DFT results

| crystal | symmetry | case | method | remark | result |
|---|---|---|---|---|---|
| Zr$_2$MoRh | #225 | (110) surface plane, 6.9 Å slab | rev-vdW-DF2 | doubtful: it includes the strain energy of another functional's geometry | E$_{surf}$ 2.34 J m-2 |
| CaNi$_2$O$_5$ | #59 | (100) surface plane, 7.2 Å slab | hybrid DFT (HSE06) | - | largest local magnetic moment (spin contribution) 0.807 μB |
| NbVMo$_6$ | #123 | Ti substituting for Nb, 1 in every 4 substituted | hybrid DFT (HSE06) | - | average DOS within approximately ±0.4 eV of the Fermi level 0.436 states/eV per atom |
| Sc$_2$Ni$_6$Si | #164 | - | DFT (PBEsol) | - | mean atomic volume 12.7 Å³ per atom |
| Sc$_4$IrRh$_3$Pt$_4$Zn$_4$ | #215 | - | DFT (r2SCAN) | - | average DOS within approximately ±0.4 eV of the Fermi level 0.397 states/eV per atom; mixing enthalpy with respect to F-43m ScRhPtZn and F-43m ScIrPtZn -0.079 meV per atom |
| VPd$_5$ | #65 | - | DFT (LDA) | - | net magnetic moment μ 0.14 μB per atom |
| ordered Sn$_{0.25}$Si$_{0.25}$Ge$_{0.5}$ | #156 | As substituting for Ge (site 2 of 8), 1 in every 24 substituted | MACE-MPA-0 (machine-learned potential) | - | ΔE$_{sub}$ -0.17 eV |
| Y$_3$C | - | (11-20) slab, thickness ≈ 7 Å, Sc substituted for the outermost Y | HISS+SOC | - | calculated bandgap energy 0.00 eV |
| ZrTa$_2$ | #194 | - | PET-MAD-S 1.6 (machine-learned potential) | - | K$_0$ 138 GPa |
| Cu$_2$HgIn$_2$S$_5$ | #1 | Zn substituting for In (site 1 of 2), 1 in every 8 substituted | hybrid DFT (HSE06) | doubtful: it includes the strain energy of another functional's geometry | ΔE$_{sub}$ 0.60 eV |
| ordered Cs$_{0.5}$Li$_{0.5}$CuBr$_2$ | #23 | - | r2SCAN+D4+SOC | - | calculated direct band gap 3.027 eV |
| NbFeIrAl | #216 | neutral Ir on the Nb site, 32-atom host supercell, chemical potentials taken from the elemental phases | DFT (r2SCAN) | - | defect formation energy 1.37 eV |
| LaTl$_5$S$_4$ | #12 | - | hybrid DFT (HSE06) | - | calculated bandgap energy 1.54 eV |
| Co$_2$Ga$_2$Ge | #164 | (10-10) surface plane, 13.7 Å slab | WC | doubtful: it includes the strain energy of another functional's geometry | E$_{surf}$ 1.95 J m-2 |
| L12 CrPt$_3$ | #221 | (311) surface plane, 7.0 Å slab | HISS | doubtful: the result may have an error that comes from the set-up or the analysis | largest local magnetic moment (spin contribution) 3.583 μB |
| Ti4Cu3Al | P4mm | neutral Ti vacancy (site 3 of 4), 32-atom cell | DFT (r2SCAN) | - | average outward displacement of the defect's nearest neighbors -0.036 Å; largest displacement of a host atom 0.091 Å |
| WMoS2Te2 | - | neutral S vacancy (next to 2 Mo and 1 W) in a sheet, 36-atom cell, from the pure elements | DFT (r2SCAN) | - | defect formation energy 3.47 eV |
| Ba$_3$Ti$_2$SnO$_9$ | #164 | - | r2SCAN0 | - | calculated largest gap near E$_F$ 5.085 eV; calculated electronic gap between occupied and empty levels 5.085 eV |
| MgV2O4 | I41/amd | Ru substituting for V, 1 in 8 | DFT (r2SCAN) | doubtful: the smearing may have much effect on the result | total magnetic moment per cell 1.116 μB |
| ZrWGe | #62 | (001) surface plane, 12.4 Å slab | r2SCAN+SOC | - | calculated bandgap energy 0.00 eV |
| ordered ZnS$_{0.75}$Se$_{0.25}$ | #26 | Ga substituting for Zn (site 2 of 4), 1 in every 16 substituted | DFT (PBEsol) | - | ΔE$_{sub}$ 1.50 eV |
| Mg$_5$VRh$_6$ | #65 | - | PET-MAD-S 1.6 (machine-learned potential) | - | Voigt–Reuss–Hill shear modulus 75.45 GPa; Young's modulus (Voigt–Reuss–Hill average) 189.5 GPa; Hill-averaged Poisson ratio 0.256; longitudinal acoustic velocity (polycrystalline average) 5.505 km s⁻¹; v$_t$ (polycrystal) 3.155 km s⁻¹; elastic-constant Debye temperature T$_D$ 428.7 K |
| MnFeSi | P-62m | - | HSEsol | - | net magnetic moment μ 1.75 μB per atom |
| Ge$_9$Si$_5$ | #8 | Sn substituting for Si (site 2 of 5), 1 in every 15 substituted | hybrid DFT (HSE06) | - | calculated largest gap near E$_F$ 0.998 eV; calculated electronic gap between occupied and empty levels 0.998 eV |